DFT results

[PBEsol] LaGaSb2 (110) (C222_1), 4.3 Å thick layer: surface energy = 0.88 J/m²
[r2SCAN] TiTaCoAl3 (010) (Amm2), 7.3 Å thick layer: surface energy = 2.16 J/m²
[MACE-MPA-0 (machine-learned potential)] HfTiSe4 (010) (Pc), 12.9 Å thick layer: surface energy = 0.59 J/m²
[PET-OMat-S (machine-learned potential)] Ta2VC3 (001) (Immm), 13.8 Å thick layer: surface energy = 2.94 J/m²
[PBE] TaCo2Cu (11-20) (P3m1), 5.3 Å thick layer (remark: doubtful: it includes the strain energy of another functional's geometry): surface energy = 1.90 J/m²
[SevenNet-0 (machine-learned potential)] Al2PAs (11-20) (R3m), 5.9 Å thick layer: surface energy = 0.71 J/m²
[PBEsol] Ga5P4Sb (I-4m2), (100) surface, 5.9 Å film: surface energy = 0.79 J/m²
[PBEsol] LiAg3Pd2H4 (Amm2), (010) surface, 9.2 Å film: surface energy = 0.83 J/m²
[PET-OMat-S (machine-learned potential)] Fe (Fm-3m), (001) surface, 5.1 Å film: surface energy = 2.47 J/m² [experiment: Fe (phase not stated): mean surface energy = 2 J/m² (high temperature, creep of wires)]
[PBEsol] hcp Re (P63/mmc), (11-20) surface, 9.6 Å film: surface energy = 3.46 J/m²
[PBEsol] ThCr2Si2-type BaPd2As2 (100), 4.4 Å thick layer: surface energy = 0.71 J/m²
[PBEsol+D3(BJ)] InGaS3 (11-20) (R3c), 12.7 Å thick layer (remark: doubtful: it includes the strain energy of another functional's geometry): surface energy = 0.77 J/m²
[r2SCAN] aluminum(III) oxide (11-20) (R3m), 9.0 Å thick layer: surface energy = 1.70 J/m² [experiment: Al2O3 (phase not stated): mean surface energy = 0.905 J/m² (polycrystal)]
[MACE-MPA-0 (machine-learned potential)] tungsten mononitride (10-10) (P6_3mc), 5.0 Å thick layer: surface energy = 1.64 J/m²
[MACE-MPA-0 (machine-learned potential)] K4OI2 (100) (I4/mmm), 8.0 Å thick layer: surface energy = 0.20 J/m²
[PET-MAD-S 1.6 (machine-learned potential)] tetragonal hafnium(II) hydride (100), 6.9 Å thick layer: surface energy = 2.02 J/m²
[MACE-MPA-0 (machine-learned potential)] Mg3Zn2O5 (100) (C2/m), 4.3 Å thick layer: surface energy = 2.22 J/m²
[PBE] sodium iron trifluoride (110) (Cmcm), 9.0 Å thick layer: surface energy = 0.41 J/m²
[PBE] CrGeTe2 (Pnnm), (100) surface, 10.2 Å film: surface energy = 0.30 J/m²
[PBE] ruthenium diselenide (100) (Pnnm), 7.4 Å thick layer: surface energy = 1.48 J/m²
[LDA] titanium orthosilicate (100) (Cmmm), 9.4 Å thick layer: surface energy = 1.22 J/m²
[r2SCAN] TaWN2 (100) (Imm2), 5.8 Å thick layer: surface energy = 2.57 J/m²
[PET-OMAD-S (machine-learned potential)] Pt4GeSi (010) (C2/m), 8.0 Å thick layer: surface energy = 1.65 J/m²
[MACE-MPA-0 (machine-learned potential)] SrPbZrTiO6 (100) (I-4), 11.4 Å thick layer: surface energy = 0.79 J/m²